According to hybrid DFT (HSE06), ZrZn2Si (space group P4/mmm) has a bulk modulus of 115 GPa.
According to MACE-MPA-0 (machine-learned potential), ordered Ta$_{0.5}$Nb$_{0.5}$Co$_{2}$Al$_{3}$ (space group I4/mmm) has a bulk modulus of 188 GPa.
According to SevenNet-l3i5 (machine-learned potential), YIn$_{2}$Sc$_{3}$N$_{6}$ (space group Amm2) has a bulk modulus of 170 GPa.
According to DFT (PBEsol), CoLaAs (space group I4$_{1}$md) has a bulk modulus of 113 GPa.
According to SevenNet-l3i5 (machine-learned potential), Co$_{4}$Ca$_{2}$Si$_{2}$GeSb (space group Amm2) has a bulk modulus of 92 GPa.
According to MACE-MPA-0 (machine-learned potential), W10AgAu (space group C2/m) has a bulk modulus of 257 GPa.
According to DFT (r2SCAN), BiPtSc (space group F-43m) has a bulk modulus of 109 GPa.
At the SevenNet-0 (machine-learned potential) level, V$_{2}$Hf$_{2}$CN$_{3}$ (space group P4/mmm) shows a bulk modulus of 314 GPa.